Simulation summary

CaNd2NS2 (space group P-3m1) was studied in r²SCAN, from the optical spectrum, where its Drude plasma frequency equals 3.38 eV.